Compound  Space group  Theory  Result
La$_6$Sn$_2$SbSe$_3$  C2/m, no. 12  r2SCAN+rVV10  5d-projected electron count per La site in the occupied bands 2.0; normalized first moment of the occupied La 5d projected density of states about E$_F$ -2.48 eV; 4f-projected electron count per La site in the occupied bands 0.1; normalized first moment of the occupied La 4f projected density of states about E$_F$ -1.80 eV; 5s-projected electron count per Sn site in the occupied bands 1.3; normalized first moment of the occupied Sn 5s projected density of states about E$_F$ -6.68 eV
La$_2$Pd$_4$BiAs$_3$  P$\bar{4}$m2, no. 115  DFT (r2SCAN)  5d-projected electron count per La site in the occupied bands 2.0; normalized first moment of the occupied La 5d projected density of states about E$_F$ -2.58 eV; 4f-projected electron count per La site in the occupied bands 0.2; normalized first moment of the occupied La 4f projected density of states about E$_F$ -1.93 eV; 4d-projected electron count per Pd site in the occupied bands 9.3; normalized first moment of the occupied Pd 4d projected density of states about E$_F$ -3.34 eV